BEEF-vdW run on H6AlO4Br [C2/c], Br-site Cl (ClBr), 1 out of 4 (remark: doubtful: it includes the strain energy of another functional's geometry) finished: substitution energy = -0.30 eV
HSE06 hybrid DFT run on Cd2Mg2S3Se (010) surface [Cm], d_slab = 4.1 Å finished: mean nearest-neighbour (NN) spacing = 2.409 angstrom, vertical distance between the film's topmost and bottommost nuclei = 3.106 angstrom, min. internuclear distance = 2.365 angstrom
HSEsol run on Rh3MnSc2 (100) surface [Cmmm], d_slab = 4.4 Å finished: DOS near E_F (about ±0.2 eV) = 0.351 states/eV per atom, degree of spin polarisation around E_F = -23.49 %, maximum local spin moment = 4.450 μ_B
r2SCAN meta-GGA run on ordered MnP0.5As0.5 [Pmn21] finished: DOS near E_F (about ±0.2 eV) = 0.463 states/eV per atom, degree of spin polarisation around E_F = -13.04 %, maximum local spin moment = 2.099 μ_B
HSE12 run on ZnCuF5 [C2/c], neutral Zn monovacancy (VZn), periodic cell with 28 atoms (remark: not the ground state) finished: calculated energy of the lowest unoccupied state relative to the highest occupied state = 1.165 eV, total spin moment per cell = 6 μ_B, maximum local spin moment = 1.379 μ_B
r2SCAN+rVV10+SOC run on IrPtGe4 [I41/amd], (110) surface, 8.4 Å film finished: work function φ = 4.93 eV
r2SCAN+SOC run on InZn2Ba4 (0001) surface [R-3m], d_slab = 9.3 Å finished: work function φ = 2.19 eV
r2SCAN meta-GGA run on Ni7Co5Fe4 [P2/m], Fe-site Cr (CrFe) (site 4 of 4), 1 out of 8 finished: unit-cell parameter a = 5.034 angstrom, cell length b = 4.974 angstrom, cell length c = 6.996 angstrom, doped-site bond distance d_avg, averaged over the 12 nearest neighbours = 2.512 angstrom, lattice volume change on a per-atom basis = 0.396 %
HISS run on Cr5Te6Se2 [C2/m], Cr-site Co (CoCr) (next to 1 Cr, 1 Se and 5 Te), 1 out of 10 finished: total spin moment per cell = 25.81 μ_B, maximum local spin moment = 3.519 μ_B
DFT (PBEsol) run on CuNiRu [P3m1], neutral Ni-on-Cu antisite (NiCu), periodic cell with 27 atoms finished: DOS near E_F (about ±0.4 eV) = 1.247 states/eV per atom
r2SCAN meta-GGA run on Pt2RhTi3 (101) surface [P4/mmm], d_slab = 10.9 Å finished: surface energy σ = 2.25 J m⁻²
DFT (PBEsol) run on Co2Fe7 (0001) surface [P-3m1], d_slab = 21.8 Å finished: net magnetic moment μ = 2.33 μB per atom
HSE06+BSE run on Sr4LiB3N6 [Im-3m] finished: binding energy of the lowest zero-momentum exciton = 0.679 eV, RI at 589 nm (incl. excitons) = 2.111
MACE-MPA-0 (machine-learned potential) run on BiRuMnP3 [Pm] finished: enthalpy of formation = -0.23 eV/atom
r2SCAN meta-GGA run on PbRuYSi [P21/m] finished: unit-cell parameter a = 4.488 angstrom, cell length b = 4.255 angstrom, cell length c = 8.825 angstrom, mass density = 8.442 g/cm^3, mean nearest-neighbour (NN) spacing = 2.580 angstrom, mean Y–neighbor distance (14 nearest neighbors) = 3.275 angstrom
r2SCAN meta-GGA run on SnPdF6 [P-31c], Pd-site Bi (BiPd), 1 out of 6 finished: unit-cell parameter a = 5.204 angstrom, cell length c = 9.945 angstrom, doped-site bond distance d_avg, averaged over the 6 nearest neighbours = 2.272 angstrom, lattice volume change on a per-atom basis = 4.839 %
r2SCAN meta-GGA run on Sn2HfS3Se3, neutral Sn-on-S antisite (SnS) (next to 3 Sn) in a sheet, periodic cell with 27 atoms (remark: doubtful) finished: E_vac − E_VBM = 5.70 eV
SevenNet-l3i5 (machine-learned potential) run on Sn6Pt2SrBa [Amm2] finished: cell volume per atom = 27.5 Å³/atom
r2SCAN+rVV10 run on Al16Ir7Ti6 [Fm-3m] (remark: doubtful) finished: DOS near E_F (about ±0.4 eV) = 0.499 states/eV per atom
HSE06 hybrid DFT run on InAgSe2 [R-3m], Se-site Bi (BiSe), 1 out of 26 (remark: doubtful: it includes the strain energy of another functional's geometry) finished: substitution energy = 2.13 eV
DFT (PBEsol) run on Ca2CdBi2 [Cmc21], (100) surface, 7.1 Å film finished: E_vac − E_VBM = 3.97 eV
DFT (PBEsol) run on Co6TiSi6 [P6/mmm] finished: transverse elastic wave velocity in the polycrystal = 4.746 km s⁻¹, Debye temperature derived from elastic moduli = 695.9 K
r2SCAN meta-GGA run on SnAuPd (110) surface [I4mm], d_slab = 10.0 Å finished: surface energy σ = 0.53 J m⁻²
DFT-LDA run on Y2CS [R-3m] finished: calculated energy of the lowest unoccupied state relative to the highest occupied state = 0.000 eV
r2SCAN meta-GGA run on AlGdO3 perovskite (100) surface, d_slab = 10.6 Å finished: E_vac − E_VBM = 6.41 eV
DFT (PBEsol) run on Mn2GeSe4 [I-42m], (101) surface, 15.2 Å film (remark: not the ground state) finished: surface energy σ = 0.37 J m⁻²
DFT (PBEsol) run on Nb5Te4 (110) surface [I4/m], d_slab = 7.3 Å finished: calculated band gap E_g = 0.00 eV
HSE06 hybrid DFT run on AuPd2Pt [R-3m] finished: calculated band gap E_g = 0.00 eV
MACE-MPA-0 (machine-learned potential) run on GaAg3Pd4 (100) surface [I4/mmm], d_slab = 6.2 Å finished: surface energy σ = 1.02 J m⁻²
DFT (PBEsol) run on ZrGe2 [P21/m] finished: Debye temperature derived from elastic moduli = 414.7 K
HISS run on Co2CaP2 [P3221] (remark: doubtful: the k-points may have missed a band edge, or a crossing of bands) finished: calculated max. energy gap near E_F = 0.903 eV, calculated energy of the lowest unoccupied state relative to the highest occupied state = 0.903 eV
PET-OMat-S (machine-learned potential) run on IrCo5V4Ti2 [Imm2] finished: transverse elastic wave velocity in the polycrystal = 2.192 km s⁻¹, Debye temperature derived from elastic moduli = 314.9 K